Computed values

crystal & symmetry & system & functional & remark & result \\
\hline
Ga3NPAs & Imm2 & - & HSEsol & - & calculated lowest direct bandgap 0.501 eV \\
LaTiO3(100) surface & C2/m & 13.1 Å film & OFR2 & doubtful: it includes the strain energy of another functional's geometry & γ_surf 0.58 J m-2 \\
TiCr2Te6 & C2/m & - & HSE06 & - & maximum local spin moment 3.324 μ_B \\
VNi3Se4 & P-43m & neutral Ni(V) center, 32-atom cell, from the pure elements & OFR2 & doubtful: it includes the strain energy of another functional's geometry & ΔEf 1.69 eV \\
Ge3N4 & I4_1/amd & Mo(Ge) center (6-fold site), 1 in 12 & PET-OMat-S+D3(BJ) (machine-learned potential) & - & substitutional energy 1.07 eV \\
CaSb(10-10) surface & P6_3/mmc & 8.2 Å film & HSE06 & doubtful: it includes the strain energy of another functional's geometry & γ_surf 0.48 J m-2 \\
YbCu4Cd & F-43m & neutral Yb(Cd) center, 24-atom cell & PBEsol & doubtful: the average over energy may be far from the value at the Fermi level itself, and can even change the other way & density of states N(E) averaged over approximately EF ± 0.4 eV 2.144 states/eV per atom \\
BaCaCdAsBi(010) surface & Cmc2_1 & 9.3 Å film & HSE06 & - & ionisation energy 2.43 eV \\
Ba3SrNb2O9 & P-3m1 & Sn(Nb) center, 1 in 4 & PET-OMat-S (machine-learned potential) & - & substitutional energy 5.32 eV \\
Sn2Si3C2Ge3(100) surface & I-4m2 & 7.5 Å film & r²SCAN & - & density of states N(E) averaged over approximately EF ± 0.2 eV 0.259 states/eV per atom \\
CrPO5 & P4/n & - & r2SCAN+rVV10 & doubtful & conduction-band effective mass 2.32 m0 \\
MnFeSi2(100) surface & P2_1 & 8.9 Å film & PBEsol & - & density of states N(E) averaged over approximately EF ± 0.2 eV 0.768 states/eV per atom; spin polarization ratio near the Fermi energy -41.15 %; maximum local spin moment 2.566 μ_B \\
Rh3Ge2 & P-3m1 & neutral H(i) center, 30-atom cell & PBEsol & - & density of states N(E) averaged over approximately EF ± 0.4 eV 0.269 states/eV per atom \\
AlN & R3m & neutral Al vacancy (site 1 of 5), 70-atom cell, N-rich & MS1 & doubtful: it includes the strain energy of another functional's geometry & ΔEf 5.70 eV \\
Rb3NiO2 & P4_2/mnm & - & HISS & - & calculated widest DOS gap near the Fermi level EF 2.954 eV; calculated HOMO-LUMO energy gap ΔEHL 2.954 eV; maximum local spin moment 0.948 μ_B \\
Na2Nb2Se3S & P3m1 & - & DD-RSH-CAM & - & calculated widest DOS gap near the Fermi level EF 0.966 eV; calculated HOMO-LUMO energy gap ΔEHL 0.966 eV \\
ScNi4Ga & F-43m & - & r2SCAN+rVV10 & - & density of states N(E) averaged over approximately EF ± 0.4 eV 0.724 states/eV per atom \\
TiPd2 & I4/mmm & (001) surface, 4.3 Å film & r²SCAN & - & density of states N(E) averaged over approximately EF ± 0.2 eV 0.817 states/eV per atom \\
ordered In0.5Al0.5Se & Pnma & - & r2SCAN+rVV10 & - & V/N 27.1 Å^3/atom \\
ordered Cd0.25Zn0.75S & Cm & - & r²SCAN & - & formation energy per atom -0.93 eV atom⁻¹ \\
Ca2CoPtN & P4/mmm & neutral V(N) center, 30-atom cell & r2SCAN+rVV10 & doubtful: the run may have ended in a false, metastable or unconverged electronic or spin state & spin polarization ratio near the Fermi energy -48.92 %; total magnetic moment per cell 10.83 μ_B; maximum local spin moment 1.745 μ_B \\
TlPS3 & Immm & neutral S(P) center, 40-atom cell & PBEsol & - & total magnetic moment per cell 1 μ_B; maximum local spin moment 0.164 μ_B \\
RbKAuP & Ama2 & Si(P) center, 1 in 8 & LDA & doubtful: it includes the strain energy of another functional's geometry & substitutional energy 1.66 eV \\
BaMg2MnSe4 & P21/m & neutral Ba vacancy, 32-atom cell & r²SCAN & doubtful: the moment doesn't fit the electron count, so bands are partly filled on this k-mesh & total magnetic moment per cell 1.413 μ_B; maximum local spin moment 4.177 μ_B \\